Calculated properties

Within HSE, Si3Ge5O16 in P1 (at 1.5 gigapascals) is found to have a theoretical energy band gap of 5.99 eV.
Within rev-vdW-DF2, W2MoGe2Si4 in Fmm2 is found to have a cell volume per atom of 14.3 Å3/atom.
Ge7Si4C3 in R3m was studied in PET-OMat-S (machine-learned potential), where its ΔHf equals 0.40 eV/atom.
Within GGA-PBEsol, Zr6RuCd2 in P-62m is found to have a cell volume per atom of 20.8 Å3/atom.
Within MACE-MPA-0 (machine-learned potential), HfTiNi2Cu2In2 in I-4 is found to have a polycrystalline shear wave velocity of 1.840 km s⁻¹ and an elastic Debye temperature θD of 243.9 K.
Zr3PtPdNiCd3 in P-62m was studied in r²SCAN, where its density of electronic states g(E) within roughly 0.4 eV on either side of the Fermi level equals 0.705 states/eV per atom.
Within HSE, CoPd3 in Cmmm is found to have a cell volume per atom of 14.6 Å3/atom.
Within WC, ScP in P-6m2 (+1.5% [11-20] uniaxial strain) is found to have a density of electronic states g(E) within roughly 0.2 eV on either side of the Fermi level of 0.166 states/eV per atom and a mean magnitude of the group velocity on the Fermi surface of 3.989 10⁵ m/s.